DFT results

* Ta-W-Cr compound Ta3W4Cr (P4/mmm), (1 1 0) face, slab thickness = 8.9 Å: HSE06 work function 4.86 eV
* nickel tin arsenide (Ni8SnAs2) (P-1), (0 0 1) face, slab thickness = 12.0 Å: HSE06 work function 4.93 eV
* Ti-Ag-In compound TiAgIn (P6_3/mmc), (11-20) face, slab thickness = 4.6 Å: HSE06 work function 4.33 eV
* Mg-Ga compound Mg8Ga (I4/mmm), (0 0 1) face, slab thickness = 8.8 Å: WC work function 3.06 eV
* LaNiGa3 (I-4m2), (100) surface, 6.3 Å film: HISS+SOC work function 3.66 eV
* CoPtCu2 (P4mm), (110) surface, 7.5 Å film: PBEsol work function 5.05 eV
* Pd-Ag compound Pd3Ag4 (Immm), (0 1 0) face, slab thickness = 7.9 Å: PBEsol (remark: doubtful) work function 4.83 eV
* AuAsTe4 (C2/m), (010) surface, 4.2 Å film: r²SCAN work function 4.25 eV